Compound  Space group  System  Functional  Result  experiment
orthorhombic InGaAlP3  Imm2, no. 44  Ge_P center (next to 2 Al and 2 In), 1 of 15 replaced  GGA-PBEsol  cell length a 3.906 Å; cell parameter along the b axis 3.974 Å; lattice parameter c 17.02 Å; avg. dopant–NN distance (4 neighbors) 2.508 Å; change in cell volume per atom 0.796 %  -
Nb6PbSn  Pm-3  -  GGA-PBE  cell length a 5.342 Å  -
epsilon-Fe2N-type W2C  -  S_C center (site 1 of 2), 1 of 9 replaced  GGA-PBE  cell length a 5.346 Å; lattice parameter c 4.734 Å; avg. dopant–NN distance (6 neighbors) 2.338 Å; change in cell volume per atom 3.175 %  -
monoclinic Hf3TaSe8  C2/m, no. 12  -  PBE+D3(BJ)  cell length a 13.71 Å; cell parameter along the b axis 3.634 Å; lattice parameter c 12.61 Å; density ρ 8.031 g/cc; mean nearest-neighbour distance 2.634 Å; β (conventional cell) 117.4 degrees  -
cubic Al3GaAs4  P-43m, no. 215  In_Ga center, 1 of 4 replaced  GGA-PBEsol  cell length a 5.702 Å; avg. dopant–NN distance (4 neighbors) 2.608 Å; change in cell volume per atom 1.302 %  -
Pt  Fm-3m  Mn substituting for Pt, 1 in 27  GGA-PBEsol  cell length a 3.910 Å; avg. dopant–NN distance (12 neighbors) 2.734 Å; change in cell volume per atom -0.467 %  -
GaF3  R-3c  -  GGA-PBEsol  cell length a 4.963 Å; lattice parameter c 13.29 Å; density ρ 4.452 g/cc; mean nearest-neighbour distance 1.922 Å; shortest interatomic contact 1.922 Å  a = 5, c = 12.97 Å (VF3 type), density = 4.47 g/cm³ (298 K)
trigonal Ge2SbGaTe5  P3m1, no. 156  Mg_Ga center, 1 of 4 replaced  rev-vdW-DF2  cell length a 4.201 Å; lattice parameter c 16.78 Å; avg. dopant–NN distance (6 neighbors) 2.948 Å; change in cell volume per atom 0.743 %  -
tetragonal Y2ScInN4  P4mm, no. 99  C_N center (next to 4 In, 1 Sc and 1 Y), 1 of 16 replaced  GGA-PBEsol  cell length a 3.341 Å; lattice parameter c 9.510 Å; avg. dopant–NN distance (6 neighbors) 2.344 Å; change in cell volume per atom 0.659 %  -
Sn2Si3Ge5  Cm  -  GGA-PBE  cell length a 13.64 Å; cell parameter along the b axis 4.121 Å; lattice parameter c 10.12 Å; density ρ 4.585 g/cc; mean nearest-neighbour distance 2.472 Å; β (conventional cell) 119.3 degrees  -
WSe2  -  sheet  DFT-LDA  cell length a 3.254 Å; mean nearest-neighbour distance 2.514 Å; geometric thickness (center to center of the outermost atoms) 3.341 Å; mean Se–neighbor distance (3 nearest neighbors) 2.514 Å  -
Li3LaBi2  -  (10-10) film, with a thickness of about 12 Å  GGA-PBEsol  cell length a 4.698 Å; cell parameter along the b axis 7.469 Å; mean nearest-neighbour distance 2.856 Å; geometric thickness (center to center of the outermost atoms) 11.02 Å  -